- initially clean buckled-dimer Si(100)-p(2×2) with 10.2 Cl atoms added per nm², one impact of a neutral 25 eV Ar atom, incident along the normal, aimed at a point 0.1 Å from the highest Si atom, on a line that passes 1.85 Å from Cl 1.0 Å above the top and 0.10 Å from Si at the top, slab at 0 K, at the moment of the greatest force on the projectile: RPBE on r2SCAN geometries (remark: not checked against measurements; one trajectory, not a mean) E_pot relative to the resting slab plus the isolated projectile 15.73 eV
- beryllium–oxygen neutral-atom pair in isolation, lowest-lying state found, central collision (b = 0), energy in the centre-of-mass frame: scalar-relativistic LDA (remark: not checked against measurements) closest-approach distance at 1 eV 0.957 angstrom, closest-approach distance at 3 eV 0.925 angstrom, closest-approach distance at 10 eV 0.844 angstrom, closest-approach distance at 30 eV 0.714 angstrom, closest-approach distance at 100 eV 0.4949 angstrom, closest-approach distance at 300 eV 0.3157 angstrom
- the gas-phase dissociative electron attachment e⁻ + Hf(NMe2)2(OMe) → Hf(NMe2)2 + OCH3⁻: r2SCAN-D4//ωB97X-D3(BJ) (remark: not checked against measurements) thermochemical onset at 0 K 3.75 eV
- dried amorphous SiO2, with strained, exposed Si and 1.4 free OH per nm², C atom (in C4F6; bonded to 2 F and C) of reacted hexafluorobutadiene (inserted into a surface Si-O bond), coverage 0.69 per nm²: r2SCAN ΔSCF on r2SCAN+rVV10 geometries (remark: its lab check passed, but had no case like this; one small patch, and a learned potential made the glass; the surface is metastable, as it has a lower form; other products may be lower) C 1s core ionization energy (relative to the vacuum level of the surface with no adsorbate, calibrated using one experimental peak) 295.46 eV
- diamond-cubic Ge in Fd-3m, Cu on Ge's site, net spin 1 μB at charge 0 and 2 μB at charge -1: HISS (remark: the spin is unsure; such values missed their lab check) Franck–Condon energy EFC in final charge state 0, from the ground-state geometry of initial charge state -1 0.03 eV, electron–phonon coupling strength (Huang–Rhys factor) in charge state 0, from the geometry of charge state -1 3.0, effective vibrational energy ħΩ of the charge 0 state along the 0/-1 configuration coordinate 10 meV, Franck–Condon energy EFC in final charge state -1, from the ground-state geometry of initial charge state 0 0.05 eV, electron–phonon coupling strength (Huang–Rhys factor) in charge state -1, from the geometry of charge state 0 4.3, effective vibrational energy ħΩ of the charge -1 state along the 0/-1 configuration coordinate 12 meV
- gas-phase dissociation GaBr3(py)⁺ → GaBr2(py) + Br⁺, py: pyridine: ωB97M-V//ωB97X-D3(BJ) (remark: not checked against measurements) reaction energy for dissociation at 0 K 6.47 eV
- hydrogen–iodine neutral-atom pair in isolation, lowest-energy spin-unrestricted solution found: scalar-relativistic r2SCAN N↑ − N↓ at 1.2 Å separation 0.00, N↑ − N↓ at 1.3 Å separation 0.00
- cubic scandium trialuminide in Pm-3m, #221, aluminum on the scandium site: DFT-r2SCAN relaxation volume in a 108-site supercell -0.7 Å^3, Bader charge of the Al antisite atom 0.21 e
- amorphous InGaZnO4, Ga atom (bonded to 5 O; 3.77 Å from the defect) at an O vacancy (charge +2; the missing O was bonded to 1 Ga and 2 Zn; nearest metals Zn at 2.3 Å, Zn at 3.0 Å, Ga at 3.4 Å, Zn at 3.5 Å and Ga at 3.6 Å): HSE06 on r2SCAN geometries (remark: such values missed their lab check; a learned potential made the glass; includes a lasting rearrangement of the glass) ⁷¹Ga quadrupolar coupling constant C_Q 13.2 MHz
- TiN(001)/a-SiO2/TiN(001) stack with 1.7 extra O atoms per nm², mean line of the regular N atoms inside the electrode in a stack: LAK ΔSCF on r2SCAN geometries (remark: one small model of the interface) BE(N 1s) from the Fermi level after calibration against a single measured line 397.17 eV
- dissociative electron attachment to gas-phase ZrF3(OH) forming OH⁻ and ZrF3: ωB97M-V//ωB97X-D3(BJ) (remark: not checked against measurements) thermochemical onset at 0 K 3.83 eV
- O dangling bond (backed by two Al) with F in place of the O near the interface of amorphous Al2O3 on monolayer MoS2, 2.0 angstroms inside the Al2O3 (amorphous) from interface 2: HSE06+D3(BJ) (remark: one site in one model; not checked against measurements) passivation reaction energy (negative if exothermic) exchanging atoms with F2 molecules and O2 molecules (Fermi level at mid-gap of monolayer MoS2) -2.84 eV